{"compound": "Al on Ga's site with added H near the interface of amorphous SiO2 on β-Ga2O3(-201)", "system": "β-Ga2O3, 2.5 Å from interface 1", "method": "DFT-r2SCAN", "remark": "one site in one model; one charge is only metastable; its depth differs with its charge; the same calculation in HSE06 missed its lab check", "transition level above valence band of β-Ga2O3 (+2/+1) [eV]": -0.37}